one-shot HSE06 on r²SCAN+rVV10 orbitals and geometries predicts that a free-standing (100) film of 6 cation layers cut from polar orthorhombic (Pca21) HfO2 (polar axis c, with 2 HF taken up on each face per 25 Å² cell) (remark: not checked against measurements; the bare film is only metastable) has an integral adsorption energy per HF, starting from the uncovered film (negative for exothermic uptake) of -1.848 eV.
r²SCAN+rVV10 predicts that a free-standing Hf₀.₅Zr₀.₅O₂ slab (parent phase: tetragonal P42/nmc, orientation: (101), cation layers: 5) (alternating Hf/Zr planes, NH replacing O at a coverage of 2 per 45 Å² per side, indexed to a 3.6 × 3.6 × 5.2 Å cell) (remark: not checked against measurements; the bare film is only metastable) has a reaction energy ΔE per replacement of O with NH on the pristine film, consuming NH₃ and releasing H₂O (negative if favourable) of 0.991 eV.